r²SCAN run on Al₁₀InZn [C2/m] finished: average bond length from Zn to its 12 closest atoms = 2.858 Å, average bond length from In to its 12 closest atoms = 2.911 Å
HSE run on SiGe [Pmma] finished: calculated band gap = 0.95 eV; vs observed: Si0.5Ge0.5 (alloy, amorphous): optical gap = 1.43 eV (film, hydrogenated a-Si,Ge:H, about 50 at.% Ge, magnetron sputtered, Tauc plot)